According to DFT-r2SCAN, PtAl2 (Fm-3m) (fluorite-type structure, in tension along [111], other stresses relaxed) (remark: past the first instability in r2SCAN) has a shortest interatomic distance d(Pt–Al) at the highest stress for pairs that were neighbours before straining of 2.53 Å, a maximum Pt–Al bond length at peak stress (bonds as defined in the unstrained crystal) of 3.26 Å, a min. Al-Al distance at max. stress (neighbors defined at zero strain) of 2.98 Å and a max. Al-Al interatomic distance at max. stress (zero-strain neighbor list) of 3.33 Å.